In2Ga4Se3S3 (Cm); PET-OMAD-S+D3(BJ) (machine-learned potential); K0: 38 GPa
Ga4As2BrCl (Pm); MACE-MPA-0 (machine-learned potential) (remark: doubtful: it relaxed to a cell whose proportions differ from the given one's by over 8%); K0: 19 GPa
LuCoMnSi2 (I-4m2); PET-OMat-S (machine-learned potential); K0: 130 GPa
ScInAl2N4 (P2/m); SevenNet-0 (machine-learned potential); K0: 207 GPa
MgSnAs2 (R3m); SevenNet-l3i5 (machine-learned potential); K0: 43 GPa
ordered Mg2Si0.5Ge0.5 (P4/mmm); WC; K0: 58 GPa
ordered Al0.75Ga0.25H3 (R-3m); DFT (PBEsol); K0: 33 GPa
MnVO4 (Cmmm); MACE-MPA-0 (machine-learned potential); K0: 140 GPa
ZnGeBr6 (R3); PET-MAD-S 1.6+D3(BJ) (machine-learned potential); K0: 19 GPa
CdHgZn3S5 (R3m); PET-OMat-S (machine-learned potential); K0: 60 GPa
SnSi3 (Fmm2); DFT (PBEsol); K0: 69 GPa
HfVPd2Ni4Ge4 (I4mm); SevenNet-l3i5 (machine-learned potential); K0: 163 GPa
ordered Sr0.5Ca0.5Si2 (P2/c); PET-OMAD-S (machine-learned potential); K0: 59 GPa
Co2Cr3FeO8 (R-3m); rigid-ion Morse (force field) (remark: not the ground state); K0: 180 GPa
HfSiC2 (R3m); SevenNet-l3i5 (machine-learned potential) (remark: doubtful: the cell is unstable against strain in DFT); K0: 166 GPa
HfTaC2 (P-4m2); DFT-LDA; K0: 215 GPa
Hg3Zn3Te2SSe3 (P31m); Stillinger-Weber (force field); K0: 62 GPa
AlBP2 (P-4m2); SevenNet-l3i5 (machine-learned potential); K0: 139 GPa
ordered TiSi0.75Ge0.25 (P2/m); PET-OMat-S (machine-learned potential); K0: 122 GPa
InGa3AlAs5 (Cm); PET-OMAD-S (machine-learned potential); K0: 61 GPa
TaMo (Pm-3m); PET-MAD-S 1.6 (machine-learned potential); K0: 183 GPa
Sc3InGa2N6 (C2/m); PET-OMAD-S (machine-learned potential); K0: 192 GPa
Cs2Pb2BrCl5 (I4/mmm); MACE-MPA-0+D3(BJ) (machine-learned potential); K0: 23 GPa
W3Mo2N5 (Cm); PET-OMAD-S (machine-learned potential); K0: 346 GPa